Computed values

Formula	Symmetry	System	Functional	Remark	Result
AgF	P6_3/mmc	+2.4% biaxial strain in the (0001) plane, other dimensions held	PET-OMat-S (machine-learned potential)	without LO-TO splitting	highest zone-center phonon frequency 272 cm⁻¹
BaZn2Ni	R-3m	-	HSE12s+SOC	-	density of states within about 0.2 eV of the Fermi level 0.551 states/eV per atom; mean Fermi velocity 5.428 10⁵ m/s
NaRhS2	P-3m1	-1% uniaxial strain along [11-20]	PBEsol+DMFT	-	largest lasting moment of a d shell in the paramagnet 0.019 μB; largest instantaneous moment of a d shell 1.158 μB
CsHI2	C2/c	-	HSE06+BSE	-	binding energy of the lowest direct exciton 1.486 eV; energy of the lowest bright exciton 3.850 eV; refractive index at 589 nm with excitons 2.046
Al7As2Sb5	R3m	+2% uniaxial strain along [11-20], other dimensions held	PET-OMAD-S (machine-learned potential)	-	lowest optical phonon at the zone centre (negative if imaginary) 31.28 cm⁻¹
orthorhombic CsPbBr3	-	+2.4% uniaxial strain along [100], other dimensions held	r²SCAN	-	mean distance to the nearest neighbour 3.128 Å; shortest distance from Pb to its first shell of neighbours 2.870 Å; longest distance from Pb to its first shell of neighbours 3.246 Å
In4Al3N7	R3m	-	PBEsol+D3(BJ)	-	volume 13.2 Å³ per atom
Po3Se2S4	P1	-	HSE06+D3(BJ)	-	formation energy -0.07 eV per atom